[DFT-PBEsol] monoclinic CaCo₄Si₄Zr (C2/m), -2.25% axial strain along [010] at fixed cross-section: average nearest-neighbour interatomic distance = 2.341 Å, shortest Zr–neighbor distance in the first coordination shell = 2.867 Å, d_max from Zr to its first coordination shell = 3.069 Å
[DFT-PBEsol] hexagonal CuLiNa₂Te₂ (P6̄m2), with the lattice vectors of LiNa₂CuSe₂: average nearest-neighbour interatomic distance = 2.630 Å, average of the 3 shortest interatomic distances from the Te site = 2.396 Å
[DFT-r2SCAN] monoclinic N₃Ta₅W (Cm), ε_biax = -3% in the (100) plane, all other strains zero: average nearest-neighbour interatomic distance = 2.084 Å, shortest N–neighbor distance in the first coordination shell = 2.059 Å, d_max from N to its first coordination shell = 2.133 Å
[DFT-PBEsol] zinc-blende indium antimonide (F4̄3m), ε_biax = +3% in the (001) plane, all other strains zero: average nearest-neighbour interatomic distance = 2.881 Å, shortest In–neighbor distance in the first coordination shell = 2.881 Å, d_max from In to its first coordination shell = 2.881 Å
[DFT-PBEsol] Bi₂GeS₂Te₂, 2D sheet, uniaxial strain of +1.6% in the sheet plane, transverse to the shortest primitive vector: average nearest-neighbour interatomic distance = 2.822 Å, z_max − z_min of the atomic positions = 10.63 Å, shortest S–neighbor distance in the first coordination shell = 2.530 Å, d_max from S to its first coordination shell = 2.746 Å, lateral strain ε_lat (in-plane) = -0.595 %
[DFT-PBE] monoclinic GeSi (Cm), with the lattice vectors of SiSn: average nearest-neighbour interatomic distance = 2.588 Å, average of the 4 shortest interatomic distances from the Ge site = 2.640 Å
[DFT-PBE] tantalum disulfide, 2D sheet: average nearest-neighbour interatomic distance = 2.482 Å, z_max − z_min of the atomic positions = 3.068 Å, unit cell dimension a = 3.380 Å, average of the 6 shortest interatomic distances from the Ta site = 2.482 Å
[DFT-PBEsol] HfSe₈Sn₂Zr, 2D sheet, +2.4% uniaxial strain along the shortest lattice vector, other dimensions fixed: average nearest-neighbour interatomic distance = 2.688 Å, z_max − z_min of the atomic positions = 3.140 Å, shortest Hf–neighbor distance in the first coordination shell = 2.670 Å, d_max from Hf to its first coordination shell = 2.693 Å
[DFT-PBEsol] tetragonal FeLiPt₂ (P4/mmm), with the lattice vectors of FePt₂Ni: average nearest-neighbour interatomic distance = 2.632 Å, average of the 12 shortest interatomic distances from the Li site = 2.653 Å
[DFT-PBEsol] cubic AgAuMgSn (F4̄3m), with the lattice vectors of LiMgAuSn: average nearest-neighbour interatomic distance = 2.857 Å, average of the 8 shortest interatomic distances from the Ag site = 2.857 Å
[DFT-PBEsol] trigonal BiFeMoP (P3m1), +2.25% [0001]/[11̄00] shear strain: average nearest-neighbour interatomic distance = 2.400 Å, shortest Mo–neighbor distance in the first coordination shell = 2.425 Å, d_max from Mo to its first coordination shell = 2.946 Å
[DFT-PBE] carbon, 2D sheet, uniaxial strain of -1% in the sheet plane, transverse to the shortest primitive vector (remark: doubtful: the k-mesh, or the interpolation on it, may be too coarse): average nearest-neighbour interatomic distance = 1.409 Å, shortest C–neighbor distance in the first coordination shell = 1.409 Å, d_max from C to its first coordination shell = 1.423 Å, lateral strain ε_lat (in-plane) = 0.289 %
[DFT-r2SCAN] trigonal Cd₃HgS₂Se₂ (P3m1), ε_biax = +2% in the (0001) plane, all other strains zero: average nearest-neighbour interatomic distance = 2.623 Å, shortest Se–neighbor distance in the first coordination shell = 2.669 Å, d_max from Se to its first coordination shell = 2.693 Å
[DFT-PBEsol] orthorhombic CoGeNiSi (Pmc2₁), +1.5% axial strain along [010] at fixed cross-section: average nearest-neighbour interatomic distance = 2.292 Å, shortest Ni–neighbor distance in the first coordination shell = 2.280 Å, d_max from Ni to its first coordination shell = 2.791 Å
[DFT-r2SCAN] antifluorite potassium hexabromorhenate (Fm3̄m), ε_biax = +2.4% in the (001) plane, all other strains zero (remark: not the ground state): average nearest-neighbour interatomic distance = 2.796 Å, shortest Br–neighbor distance in the first coordination shell = 2.522 Å, d_max from Br to its first coordination shell = 2.528 Å
[DFT-PBEsol] trigonal Ce₂HfO₆ (P3̄m1) (remark: doubtful): average nearest-neighbour interatomic distance = 2.238 Å
[DFT-PBEsol] tetragonal N₂NbZr (P4/mmm), +2% axial strain along [001] at fixed cross-section: average nearest-neighbour interatomic distance = 2.231 Å, shortest Zr–neighbor distance in the first coordination shell = 2.231 Å, d_max from Zr to its first coordination shell = 2.280 Å
[DFT-PBEsol] tetragonal CaO₆Pb₂Sr (P4/mmm), with the lattice vectors of CaSrHf₂O₆: average nearest-neighbour interatomic distance = 2.206 Å, average of the 6 shortest interatomic distances from the Pb site = 2.040 Å
[PBE+D3(BJ)] trigonal LiS₂Sc (P3m1), ε_biax = +1.5% in the (0001) plane, all other strains zero: average nearest-neighbour interatomic distance = 2.405 Å, shortest S–neighbor distance in the first coordination shell = 2.311 Å, d_max from S to its first coordination shell = 2.807 Å
[DFT-PBEsol] Sb₂SeTe₂, 2D sheet, +2.25% in-plane biaxial strain: average nearest-neighbour interatomic distance = 2.956 Å, z_max − z_min of the atomic positions = 7.057 Å, shortest Se–neighbor distance in the first coordination shell = 2.824 Å, d_max from Se to its first coordination shell = 2.824 Å
[rVV10] monoclinic PdSSe (P2₁/c), +1% axial strain along [001] at fixed cross-section: average nearest-neighbour interatomic distance = 2.325 Å, shortest S–neighbor distance in the first coordination shell = 2.141 Å, d_max from S to its first coordination shell = 2.416 Å
[DFT-PBEsol] CoPt3Ni4Si8 (Cm), -1.5% uniaxial strain along [001], other dimensions held: average nearest-neighbour interatomic distance = 2.292 Å, shortest Pt–neighbor distance in the first coordination shell = 2.394 Å, d_max from Pt to its first coordination shell = 2.842 Å
[DFT-PBEsol] orthorhombic GeO₆Si₂ (C222), ε_biax = +2% in the (100) plane, all other strains zero: average nearest-neighbour interatomic distance = 1.644 Å, shortest O–neighbor distance in the first coordination shell = 1.628 Å, d_max from O to its first coordination shell = 1.746 Å
[DFT-PBE] tetragonal GaN₂Sc (P4/mmm), with the lattice vectors of GaAlN₂: average nearest-neighbour interatomic distance = 2.089 Å, average of the 6 shortest interatomic distances from the Sc site = 2.089 Å
[DFT-PBEsol] monoclinic CdH₂O₂ (Cm), +2% axial strain along [100] at fixed cross-section: average nearest-neighbour interatomic distance = 1.251 Å, d_max from O to its first coordination shell = 1.014 Å
[DFT-PBEsol] rhombohedral BiO₃Ru (R3c), ε_biax = +3% in the (0001) plane, all other strains zero: average nearest-neighbour interatomic distance = 2.146 Å, shortest Bi–neighbor distance in the first coordination shell = 2.429 Å, d_max from Bi to its first coordination shell = 2.442 Å
[DFT-PBE] CdInAlO4 (Imma), +2.25% shear strain between [001] and [100]: average nearest-neighbour interatomic distance = 2.022 Å, shortest In–neighbor distance in the first coordination shell = 2.160 Å, d_max from In to its first coordination shell = 2.212 Å
[DFT-PBEsol] cubic potassium niobate (Pm3̄m), with the lattice vectors of AgNbO₃: average nearest-neighbour interatomic distance = 2.138 Å, average of the 12 shortest interatomic distances from the K site = 2.792 Å
[DFT-PBEsol] orthorhombic Ge₂HfTi (Pmma), ε_biax = +3% in the (001) plane, all other strains zero: average nearest-neighbour interatomic distance = 2.763 Å, shortest Hf–neighbor distance in the first coordination shell = 2.763 Å, d_max from Hf to its first coordination shell = 3.128 Å
[DFT-PBEsol] tetragonal Bi₂Ga₂InP (I4̄m2), with the lattice vectors of InGa₂PSb₂: average nearest-neighbour interatomic distance = 2.559 Å, average of the 4 shortest interatomic distances from the Bi site = 2.715 Å
[DFT-PBEsol] tetragonal AgCl₂Na (P4/mmm), ε_biax = +2.4% in the (110) plane, all other strains zero: average nearest-neighbour interatomic distance = 2.752 Å, shortest Na–neighbor distance in the first coordination shell = 2.752 Å, d_max from Na to its first coordination shell = 2.818 Å
[DFT-PBE] tetragonal Al₂AsBi (P4̄m2), with the lattice vectors of Al₂AsSb: average nearest-neighbour interatomic distance = 2.546 Å, average of the 4 shortest interatomic distances from the Bi site = 2.680 Å